DFT results

Cd4S3Se in I4/mmm, #139, -1% [100] uniaxial strain by HISS → calculated band gap 1.22 eV
Fr2Na3BrCl4 in Cm by GGA-PBEsol → shear modulus (Hill average) 8.39 GPa, Young's modulus (Hill average) 21.78 GPa, highest zone-centre vibration of the computed cell 201.4 cm⁻¹, energy of mixing from Fr2Na3Br5 and Fr2Na3Cl5 in the C2/m structure 3.181 meV/atom, Poisson's ratio (Hill average) 0.299, longitudinal speed of sound in a polycrystal 2.729 km/s
Ga2NiFe5 in I4/mmm, #139 by DFT-LDA (remark: doubtful: it includes the strain energy of another functional's geometry) → formation energy -0.11 eV per atom
PbGe2Si5 in P3m1, #156 by PET-OMat-S (machine-learned potential) → shear modulus (Hill average) 27.54 GPa, Young's modulus (Hill average) 72.13 GPa, elastic constant C11 108.7 GPa, elastic constant C12 39.22 GPa, elastic constant C13 46.04 GPa, elastic constant C33 89.73 GPa